formula; space group; method; calculated min. direct gap [eV]
monoclinic K₂ScInO₄ (potassium scandium indium oxide); P2/m, #10; MVS; 4.229